We ran r2SCAN meta-GGA on LaRu₂Ga₂C (space group P4/mmm, no. 123) and found that its plasma frequency is 3.80 eV, its square root of the mean-square Fermi velocity is 3.75 ×10⁵ m/s, its ρ0 × λ is 13.9 ×10⁻¹⁶ Ω m², its lowest plasma frequency ωp is 3.70 eV, its highest plasma frequency ωp in any direction is 3.98 eV and its ρλ product along the best axis is 13.7 ×10⁻¹⁶ Ω m².

When MgNi2PdN (space group P4/mmm) is calculated with r2SCAN meta-GGA, the plasma frequency is 3.73 eV, the square root of the mean-square Fermi velocity is 3.37 ×10⁵ m/s, the ρ0 × λ is 12.8 ×10⁻¹⁶ Ω m², the lowest plasma frequency ωp is 2.79 eV, the highest plasma frequency ωp in any direction is 4.12 eV and the ρλ product along the best axis is 10.2 ×10⁻¹⁶ Ω m².

When Pt₂Au₇ (space group P-62m, no. 189) is calculated with r2SCAN meta-GGA, the plasma frequency is 6.42 eV, the square root of the mean-square Fermi velocity is 8.69 ×10⁵ m/s, the ρ0 × λ is 10.7 ×10⁻¹⁶ Ω m², the lowest plasma frequency ωp is 6.03 eV, the highest plasma frequency ωp in any direction is 7.14 eV and the ρλ product along the best axis is 8.21 ×10⁻¹⁶ Ω m².

When Ti2CrPtN (space group P4/mmm) is calculated with r2SCAN meta-GGA, the plasma frequency is 3.22 eV, the square root of the mean-square Fermi velocity is 3.24 ×10⁵ m/s, the ρ0 × λ is 16.7 ×10⁻¹⁶ Ω m², the lowest plasma frequency ωp is 3.03 eV, the highest plasma frequency ωp in any direction is 3.57 eV and the ρλ product along the best axis is 14.0 ×10⁻¹⁶ Ω m².